Calculated properties

At the r2SCAN+rVV10 level, cation-codoped polar orthorhombic Hf0.5Zr0.5O2 containing Ca (6.25% of cation sites) and Nb (12.5% of cation sites) (unstressed, disorder represented by a single Hf13Zr13Nb4Ca2O64 quasirandom cell) shows an average Born effective charge of Nb of 6.18 e, an average Born effective charge of Hf of 5.30 e, an average Born effective charge of Zr of 5.35 e, an average Born effective charge of Ca of 2.59 e and an average Born effective charge of O of -2.63 e.